Computed values

* silylated a-SiO₂ (OSiMe3: 2.1 nm⁻², OH: 2.1 nm⁻²), etch step (*O)3Si(OSi(CH3)3) + HF(g) → (*O)3SiF + Si(CH3)3(OH)(g) (HF replacing OSi(CH3)3), Si site, reactant r(Si-O) = 1.59, 1.61, 1.65, 1.65 Å, rupture of the 1.59 Å bond, A_cell = 1.45 nm²: HSE06-D3(BJ)//r2SCAN+rVV10 with a ωB97M-V cluster correction (remark: not checked against measurements; one patch of a glass that a learned potential made; one site of one small amorphous model) adsorption energy before reaction (negative if bound) -0.42 eV, reaction energy (from the separated reactants to the separated products) 0.24 eV, reaction energy (from the separated reactants to the adsorbed products, before desorption) -0.37 eV, desorption energy of the gaseous product 0.61 eV
* calcium-doped Hf₀.₅Zr₀.₅O₂ in the polar Pca2_1 phase, Ca on 3.12% of cation sites with compensating V_O on 1.56% of O sites, relaxed lattice parameters and positions (zero stress), one Zr₁₆Hf₁₅CaO₆₃ SQS, no configurational averaging: HSE (remark: not checked against measurements) Hill bulk modulus 210 GPa, Hill shear modulus 106 GPa
* Cr (single atom) / free-standing pristine 1L 1H-MoSe₂: HSE06+rVV10 on r2SCAN+rVV10 geometries (remark: the same calculation in r2SCAN+rVV10 missed its lab check) binding energy (at its deepest site, against the free atom, positive if bound) 1.03 eV, energy relative to the free atom (at the transition state for passing through) 1.32 eV
* gaseous MoCp2H, name: bis(cyclopentadienyl)hydridomolybdenum: B2GP-PLYP-D3(BJ)//ωB97X-D3(BJ) (remark: not checked against measurements) vertical ionization energy 6.22 eV, adiabatic ionization energy 6.08 eV, vertical electron affinity 0.64 eV, adiabatic electron affinity 0.81 eV, anion vertical detachment energy 0.84 eV
* free pair of neutral calcium and barium atoms, lowest-energy electronic solution found, vs. two non-interacting atoms: scalar-relativistic MP2 (remark: not checked against measurements; the basis may hold a barely bound electron too tightly) interaction energy (0.6 Å apart) 1061.5 eV
* atomic N adsorbed on fluorinated monoclinic HfO2(001), with 7.6 bridging F per nm², coverage of 0.95 × 10¹⁴ cm⁻²: r2SCAN+rVV10 (remark: not checked against measurements; one of several forms of this termination; the surface is metastable, as it has a lower form; a bond of the surface opens) adsorption energy (negative if bound) -1.55 eV, adsorption energy (against half a free N2 molecule) 3.25 eV
* lanthanum-doped tetragonal Hf₀.₅Zr₀.₅O₂ (P42/nmc), 6.25% of cation sites, with O vacancies on 1.56% (compensating) plus 1.56% (uncompensated) of O sites, relaxed lattice parameters and positions (zero stress), one Hf₁₅Zr₁₅La₂O₆₂ SQS, no configurational averaging: HSE (remark: not checked against measurements; the tetragonal cell is distorted, and is tetragonal only on average; the cell is held, and may deform if free) mean optical permittivity 4.69
* (0001) surface of β-Si₃N₄ with 6.0 NH₂ nm⁻² and 6.0 NH nm⁻², etch step (*N)2(*NH)Si(NH2) + HF(g) → (*N)(*NH)SiF(NH2) + *NH (HF breaking the Si-N back bond (to *N), with a neighbouring group of the surface as the proton's relay), 1.50 nm^2 surface supercell: transition-state theory on HSE06-D3(BJ)//r2SCAN+rVV10 (remark: r2SCAN+rVV10 missed its lab check on barriers) log10 of the rate of crossing the barrier in s⁻¹ (from the gas at 1 Torr, per free site, 250 °C) -11.7, log10 of the rate of crossing the barrier in s⁻¹ (from the gas at 1 Torr, per free site, 600 °C) -6.1, log10 of the rate constant of crossing the barrier in s⁻¹ (from the adsorbed state, 25 °C) -23.5, log10 of the rate constant of crossing the barrier in s⁻¹ (from the adsorbed state, 250 °C) -8.1, log10 of the rate constant of crossing the barrier in s⁻¹ (from the adsorbed state, 600 °C) 0.1
* gaseous CdBr, name: cadmium monobromide: ωB97X-D3(BJ) Hirshfeld charge on the Cd atom 0.35 e, Hirshfeld charge on the Br atom -0.35 e, Hirshfeld spin population on the Cd atom 0.81, Hirshfeld spin population on the Br atom 0.19
* electron-induced dipolar dissociation of gaseous NHBr into H⁻ and NBr⁺: r2SCAN-D4//ωB97X-D3(BJ) (remark: not checked against measurements) thermochemical threshold energy at 0 K 13.24 eV
* W on In's site with added H near the interface of amorphous Al2O3 on bixbyite In2O3(001), 3.7 Å into the bixbyite In2O3 from interface 1: r²SCAN (remark: one site in one model; the passivant doesn't stay bonded at the defect; the same calculation in HSE06 missed its lab check) transition level above valence band of bixbyite In2O3 (+4/+3) 1.48 eV
* Ru(0001) with 4.0 Br/nm² on the terrace, etch step *RuBr + *Br → RuBr2(g) (the Ru is an adatom, and takes Br from the terrace), 1.01 nm^2 surface supercell: r2SCAN+rVV10 (remark: not checked against measurements) reaction energy (to the adsorbed products, before desorption) 0.07 eV, reaction energy (to the adsorbed product in its lowest form found) -0.06 eV